We ran r2SCAN meta-GGA on V₂MnRu₄Sn (#123) and found that its largest atomic moment is 3.96 μB, its magnetisation is 0.00 T, its size of the spin polarisation at Fermi level is 0.0 % and its lead of parallel spins over the best other order is -36 meV per magnetic atom.
When LiAsF6 (Fm-3m) is calculated with DFT (PBE), the shear modulus is 14 GPa and the Young's modulus is 35 GPa.
When antiperovskite Mn₃PdN is calculated with r2SCAN meta-GGA, the magnetic moment is 0.00 μB per atom.
We ran r2SCAN meta-GGA on RbMgMnSb₂ (#67) and found that its volume is 31.7 Å³ per atom.
When Tl₅Pd₂F₁₃ (#65) is calculated with r2SCAN meta-GGA, the calculated band gap is 1.04 eV.
When Cs₂Pt (#194) is calculated with r2SCAN meta-GGA, the formation energy is -0.08 eV per atom.
We ran r2SCAN meta-GGA on BaCoO₃ (#19) and found that its magnetic moment is 0.00 μB per atom.
When VAu₃ (#221) is calculated with r2SCAN meta-GGA, the bulk modulus is 145 GPa.
When Ca2Tb3GaSi2 (Cmcm) is calculated with r2SCAN meta-GGA, the density is 5.42 g/cm³, the energy above competing phases is 72 meV/atom and the states at Fermi level is 0.21 per eV per atom.
We ran r2SCAN meta-GGA on Mg₂Zr₂Nb (#139) and found that its density is 4.89 g/cm³, its energy above competing phases is 53 meV/atom, its cohesive energy is 4.20 eV/atom and its states at Fermi level is 0.70 per eV per atom.
When KLiTe (P4/nmm) is calculated with HSEsol, the formation energy is -1.21 eV per atom.
We ran r²SCAN+U on NaV2O4 (P21/m) (remark: the magnetic order is undecided) and found that its largest atomic moment is 1.37 μB, its magnetisation is 0.42 T and its lead of parallel spins over the best other order is 0.0 meV per magnetic atom.
When Ni₇Be₃Zn₂ (#123) is calculated with r2SCAN meta-GGA, the formation energy is -0.29 eV per atom.
We ran HSE06+D3 on LiAuS (#70) and found that its calculated band gap is 1.78 eV.
When Hf₆PtAl₂ (#189) is calculated with r2SCAN meta-GGA, the formation energy is -0.52 eV per atom.
We ran r²SCAN+U on Sr₇Fe₂O₁₀ (#166) and found that its magnetic moment is 0.00 μB per atom.
When LiLuZnAs2 (P3m1) is calculated with r2SCAN meta-GGA, the density is 6.77 g/cm³ and the cohesive energy is 3.64 eV/atom.
We ran r2SCAN meta-GGA on Cr₂SbAsO₆ (#147) and found that its formation energy is -1.89 eV per atom.
In the lab, FeOF (rutile, P42/mnm) shows a density of 4.58 g/cm³ (X-ray density, X-ray cell). We ran HSE06 hybrid DFT on FeOF (P31m) and found that its calculated least direct gap is 3.92 eV and its density is 4.62 g/cm³.
We ran r2SCAN meta-GGA on Sc₂Ti₂B₅C (#166) and found that its formation energy is -0.93 eV per atom.
We ran r²SCAN+U+rVV10 on Rb₂TiVBr₆ (#164) and found that its formation energy is -1.61 eV per atom.
We ran DFT-LDA on LaNi₂Ga₂ (#139) and found that its volume is 16.6 Å³ per atom.
We ran r2SCAN meta-GGA on VMo₃O₆ (#7) and found that its magnetic moment is 0.00 μB per atom.
When Ca₂Cr₂O₅ (#46) is calculated with r2SCAN meta-GGA, the density is 4.00 g/cm³ and the cohesive energy is 5.51 eV/atom.
We ran r2SCAN meta-GGA on EuAuGa₃ (#107) and found that its magnetic moment is 0.00 μB per atom.
We ran the learned potential PET-MAD, at its own relaxed structure and not DFT's on Tl₂HgF₆ (#123) and found that its volume by a learned potential is 19.56 Å³ per atom, its formation energy by a learned potential is -1.770 eV per atom and its energy above rivals by a learned potential is 59 meV per atom.
Experiment gives Cs2PdBr6 (Fm-3m) a band gap of 1.6 eV. When Cs₂PdBr₆ (#164) is calculated with HSE06 hybrid DFT, the calculated band gap is 1.63 eV.
When Cs₂PdI₂Br₄ (#139) is calculated with HSE06 hybrid DFT, the calculated least direct gap is 1.44 eV.
We ran r2SCAN meta-GGA on K₂MgBeF₆ (#225) and found that its density is 3.36 g/cm³, its energy above competing phases is 124 meV/atom and its cohesive energy is 4.61 eV/atom.
We ran optB86b-vdW on TlPd₂Se₃ (#164) and found that its magnetic moment is 0.00 μB per atom.
We ran r2SCAN meta-GGA on MgPt₃O₆ (#65) and found that its formation energy is -1.13 eV per atom.
We ran r²SCAN+rVV10 on Ni5Be3Bi2 (P4/nmm) and found that its volume is 13.7 Å³ per atom.